We ran r2SCAN+rVV10//rev-vdW-DF2 on the elementary step CH3C(C)CH* → CH3CCH* + C* on CoAl(110) with mixed Al/Co termination (remark: not checked against measurements; the slab's lower magnetic state isn't used) and found that its energy of reaction with all species adsorbed separately is -0.96 eV.
We ran HSE06-D3(BJ)//r2SCAN+rVV10 with a ωB97M-V cluster correction on the etch step (*N)3Si(NH2) + HCl(g) → (*N)3SiCl + NH3(g) (HCl replacing NH2) on amorphous Si3N4 with 4.3 NH2 and 4.3 NH per nm² (at the Si that starts bonded to N at 1.72, N at 1.75, N at 1.77 and N at 1.77 Å, whose 1.72 Å bond breaks, 1.16 nm² cell) (remark: r2SCAN+rVV10 missed its lab check on barriers; a higher saddle may lie on the way; its edge-sharing tetrahedra may be unusually reactive; one patch of a glass that a learned potential made; one site of one small amorphous model; the saddle covers only a later part of the step; the surface is metastable, as it has a lower form) and found that its E_a (from the adsorbed state) is 1.80 eV and its E_TS (relative to separated reactants) is 0.52 eV.